Computed values

formula & symmetry & case & theory & remark & result \\
\hline
TaB$_{2}$ (tantalum diboride) & P6/mmm, #191 & Li diffusing by the vacancy mechanism, replacing tantalum, with a tantalum-site vacancy as its partner & optB86b-vdW on r2SCAN geometries & not checked against measurements; activation energies built on it missed their lab check & E$_{m}$ in the (001) plane 6.00 eV; upper bound on the migration barrier for three-dimensional diffusion 8.53 eV; peak energy of the highest impurity–vacancy exchange step, measured from the most strongly bound impurity–vacancy pair 2.04 eV \\
Ti$_{2}$N (dititanium nitride) & P4$_{2}$/mnm, #136 & Ca diffusing by the vacancy mechanism, replacing titanium, with a titanium-site vacancy as its partner & optB86b-vdW on r2SCAN geometries & not checked against measurements; activation energies built on it missed their lab check & migration energy along [001] 2.30 eV; upper bound on the migration barrier for three-dimensional diffusion 2.46 eV; peak energy of the highest impurity–vacancy exchange step, measured from the most strongly bound impurity–vacancy pair 0.59 eV \\